Calculated properties

When As substituting for Se (site 2 of 3) in TaMoSSe3 in P3m1 (1 in 12) is calculated with MACE-MPA-0 (machine-learned potential) (remark: doubtful: it includes the strain energy of another functional's geometry), the substitution energy E_sub is 1.51 eV.
We ran PBE on the (100) surface of PbSn4Se5 in I4/mmm (8.5 Å film) and found that its ionization potential (IP) is 4.47 eV.
We ran SevenNet-l3i5 (machine-learned potential) on monoclinic rubidium tantalate and found that its E_form is -2.63 eV atom⁻¹.
We ran PBEsol on antifluorite lithium telluride(111) (slab thickness = 3.7 Å) and found that its average nearest-neighbor distance is 2.737 Å, its film thickness t from the outermost nuclear positions is 1.502 Å and its separation of the closest pair of atoms is 2.737 Å.